Calculated properties

formula, space group, case, method, result
MoOsTa₂, Fm3̄m, -, r²SCAN, rigidity modulus 144 GPa; Young's modulus of elasticity 369 GPa
ordered Hf₀.₂₅Ti₀.₇₅GeSb, Pmma, -, r²SCAN, rigidity modulus 83 GPa; Young's modulus of elasticity 198 GPa
Hf2Sn, Pnma, (013) surface, r²SCAN, E_vac − EF 4.1 eV
(101̄) Al₉Rh₃Sc₂ surface, C2/c, -, r²SCAN, E_vac − EF 3.9 eV
Ag4Mg8ZnAl3Te16, P-4m2, -, r²SCAN, theoretical energy gap 0.0 eV
La₈Pd₉Se₁₂, I4̄2d, -, r²SCAN, bulk modulus K 75 GPa
Ag₇Al₁₆BrCu₈S₃₂, Cmm2, -, r²SCAN, rigidity modulus 27 GPa; Young's modulus of elasticity 73 GPa
Ba₂N₈Si₅, Pmn2₁, -, "the study of doping limits (r²SCAN, against HSE06's band edges)", "p-type dopability limit above the valence band edge 0.09 eV; upper limit of the Fermi level under n-type doping, measured down from the CBM 0.71 eV"
GePd₃RbSi, Ima2, -, r²SCAN, formation enthalpy -0.5 eV/atom
Na4Fe3Ge3O12Cl, P-43n, -, r²SCAN+U+rVV10, theoretical density 3.03 g/cm³; decomposition energy (negative if stable) 58 meV/atom
CaMgCu2Al2, Cmmm, -, PBEsol, cell volume per atom 18 Å^3/atom
Ge₄HfSb₃Ta₃Te, P4mm, -, r²SCAN, rigidity modulus 80 GPa; Young's modulus of elasticity 198 GPa
Bi₂O₄TeTh, P4/mmm, -, HSE06, formation enthalpy -2.0 eV/atom
Bi2CdS4, C2/m, -, r²SCAN+rVV10, formation enthalpy -0.6 eV/atom
ordered AuGa₀.₅Al₀.₅O₂, P3̄m1, -, HSE06, net spin moment 0.0 μB/atom
Ag16BiAl7B8Se32, P1, -, r²SCANh, net spin moment 0.0 μB/atom